Computed values

1. Co$_{2}$Ga$_{2}$Ge in P-3m1: LDA N(E) within ~0.2 eV of E$_{F}$ 0.654 states/eV per atom
2. TlInF2 in Amm2: r2SCAN effective mass of electrons 0.47 m_0
3. Cu$_{2}$ZnSiSSe$_{3}$ in Cm, ordering with Cm symmetry, 50% of pairs unlike: r2SCAN V/N 20.3 Å³/atom
4. beta-Nb2C in P-31m, -3% uniaxial strain along [11-20]: PBEsol V/N 13.6 Å³/atom